## 5-layer stack of BN in Ab Bc Ab Bc Ca stacking, sites lettered from the bottom, anions in capitals
rev-vdW-DF2 results
remark: not checked against measurements
a (fixed at the monolayer value): 2.509 angstrom
binding energy per pair of adjacent layers: 21.32 meV Å⁻²
electrostatic potential of the top vacuum region relative to the bottom one: 275.2 mV
out-of-plane 2D polarization (positive upward): 2.437 pC/m

## INT2 for Si–Sn cleavage by HF in the SiGeSn cluster model SiH2(OH)-SnH3 in aqueous solution, 3 further explicit waters, etchant at 1 mol/L, associative path; at this point: adduct
ωB97M-V/SMD//B3LYP-D4 results
bond order (Wiberg) of the Si–Sn linkage to the departing fragment: 0.95
IAO atomic charge at the Si centre: 0.84 e
net atomic charge of the leaving Sn from IAO population analysis: 0.46 e
Wiberg bond order of the new Si–F bond: 0.49

## Σ3 (111)[1-10] symmetric tilt grain boundary in rock-salt TiN
PBEsol + Landauer transport results
remark: the same calculation in r2SCAN missed its lab check on pure metals' clean boundaries
RA: 0.498 fΩ m²
mean reflection coefficient for electrons: 39.7 %
Landauer conductance divided by cross-sectional area: 0.7969 ×10¹⁵ S/m²

## formation of Ru* and F* from RuF* on the Ru(0001) surface with B preadsorbed at an areal density of 23.6 nm⁻², 1.02 nm² cell
optB88-vdW//rev-vdW-DF2 results
remark: the same calculation in rev-vdW-DF2 missed its lab check on clean surfaces' barriers; the surface itself rearranges; the layer rearranges into a lower form than its reference; the layer has a lower arrangement that the search missed; the search may have missed a lower arrangement of the layer; only an estimate, as no saddle converged; the top lies below the separated reactants or products
reverse activation energy relative to the separately adsorbed products: 0.59 eV

## amorphous InGaZnO4 surface at a coverage of 6.9 OH per nm², C atom (in C2H6GaO; bonded to 3 H and C) of the adsorbed product of the step O-GaEt2* + H2O → O-GaEt(OH)* + C2H6 (earlier: GaEt3 binds at O-H and loses Et as C2H6), coverage 0.86 per nm²
r²SCAN+rVV10 results
remark: one small patch, and a learned potential made the glass; the surface is metastable, as it has a lower form; the product may have lower forms
bond distance R(C–H): 1.09 angstrom
C–C bond length: 1.53 angstrom
Δz above the uppermost heavy atom of the adsorbate-free surface: 2.8 angstrom

## a-TiO2 with a surface OH coverage of 4.1 per nm², reaction MoOCl4 → MoOCl3* + Cl*, 1.46 nm² cell, gas at 10 Pa
transition-state theory on rev-vdW-DF2//r²SCAN+rVV10 results
remark: this method missed its lab check on sticking probabilities; a lower path may exist; one patch of a glass that a learned potential made
common logarithm of the forward reaction rate coefficient (per second, from the adsorbed state) at 250 °C: 7.0

## a shorted capacitor of polar (Pca21) ZrO2 (001) between O-ended RuO2(100) electrodes, 8 cation planes thick, rutile RuO2 strained to fit the film, abrupt single-domain model, polarization counted from cubic fluorite, polarity named as it started
RPBE on r²SCAN+rVV10 geometries results
remark: the same calculation in HSE06 missed its lab check; the film's middle turned into the tetragonal phase; an electrode reconstructed; sensitive to spin
n-type Schottky barrier with polarisation pointing away from the interface: 2.42 eV
electron barrier Φe at the interface with positive bound polarization charge: 2.48 eV
hole SBH at the interface on the tail side of the polarization vector: 1.74 eV
p-type SBH (polarization into the interface): 1.68 eV

## OH-terminated amorphous SiO2 (4.1 OH nm⁻²), band of the O-C stretch of CH3 bonded to O (mixed with the skeletal bend at Si bonded to C and three O; Si-O stretch of O bonded to C and Si; the higher in wavenumber of 2 such; one mode per cell) at the reacting site after the step O-H* + SiPh(OMe)3 → O-SiPh(OMe)2* + MeOH, 1.5 nm² cell
rev-vdW-DF2 results
remark: such values missed their lab check in r2SCAN+rVV10; one small patch, and a learned potential made the glass; the product may have lower forms
harmonic normal-mode frequency: 1077 cm⁻¹

## cleavage of the Si-O bond in the hydrogen silsesquioxane model cluster SiH3-OSiH3 by aqueous HF2⁻, 3 further explicit waters, etchant at 1 mol/L, associative path
ωB97M-V/SMD//B3LYP-D4 results
remark: this method missed its lab check; the change with temperature is unreliable
Gibbs free energy barrier at 80 °C (largest rise from the reactants or any preceding minimum): 69.8 kJ mol⁻¹
log10 k (Eyring, per bond, k in s⁻¹, 80 °C, 1 M etchant): 2.5

## an isolated pair of neutral B and Ni atoms, lowest electronic state found, spin-unrestricted
scalar-relativistic r²SCAN results
Nα − Nβ at R = 0.1 Å: 3
Nα − Nβ at R = 0.125 Å: 3
Nα − Nβ at R = 0.15 Å: 3
Nα − Nβ at R = 0.2 Å: 3
Nα − Nβ at R = 0.25 Å: 3
Nα − Nβ at R = 0.3 Å: 3

## model native oxide of Mo: a-MoO3, 4.1 OH nm⁻², reaction O-H* + MoO2Br2 → O-MoO2Br* + HBr, 1.46 nm² cell
rev-vdW-DF2//r²SCAN+rVV10 results
remark: r2SCAN+rVV10 missed its lab check on barriers; from a constrained structure, not a true saddle; one patch of a glass that a learned potential made
surface reaction barrier starting from the adsorbed state: 0.95 eV
TS energy relative to separated reactants: 0.15 eV

## Si0.5Ge0.5(100)-(2×1), with one Cl on each dimer atom, etch step (*Si)SiCl3 → *SiCl + SiCl2(g) (SiCl2 leaving; once the site has reacted with 2 Cl2), 1.22 nm² cell
rev-vdW-DF2//r²SCAN+rVV10 results
remark: r2SCAN+rVV10 missed its lab check on desorption; includes the strain of a crowded layer; one random arrangement of the alloy
energy of reaction with the products at infinite separation: 0.73 eV